First-principles data

Calculations on an O atom (bonded to 1 In, 1 Ga and 2 Zn; 2.79 Å from the defect) at an O vacancy (charge 0; the missing O was bonded to 2 In and 2 Ga; nearest metals In at 1.6 Å, Ga at 2.0 Å, Ga at 2.4 Å, In at 2.6 Å and Zn at 2.9 Å) in amorphous InGaZnO4 with LAK on r2SCAN geometries (remark: such values missed their lab check; a learned potential made the glass) yield a ¹⁷O quadrupole coupling constant (C_Q) of -2.22 MHz.

With RPBE//rev-vdW-DF2, we obtain for the surface dissociation step SiFI3* + * → SiI3* + F* on Ni/Si-terminated NiSi(111) (remark: the path may rise further; only an estimate, as no saddle converged; further bonds break past the saddle) a saddle-point energy with respect to the gaseous reactant of 0.84 eV.